First-principles data

Formula	Case	Method	Remark	Result
clean Ru(0001) surface	surface Ru atom (bonded to 9 Ru, and to C of the adsorbate; 0.1 Å above the adsorbate-free surface's top heavy atom; one of 2 alike) beside intact adsorbed benzotriazole, coverage 0.99 per nm²	RPBE ΔSCF on r2SCAN+rVV10 geometries	its lab check passed, but had no case like this	core-level Ru 3d5/2 binding energy (from the Fermi level, calibrated to one measured line) 279.60 eV; core-level Ru 3d5/2 binding-energy shift (relative to the substrate's own line) -0.40 eV
RuAl(110) (clean surface)	surface Ru atom (bonded to 6 Al and 4 Ru, and to C of the adsorbate; level with the adsorbate-free surface's top heavy atom) beside intact adsorbed COS, coverage 1.00 per nm²	PBEsol ΔSCF on r2SCAN+rVV10 geometries	its lab check passed, but had no case like this; its calibration, in a metal, may not carry over; at best metastable, as a reacted form is lower	core-level Ru 3d5/2 binding energy (from the Fermi level, calibrated to one measured line) 278.90 eV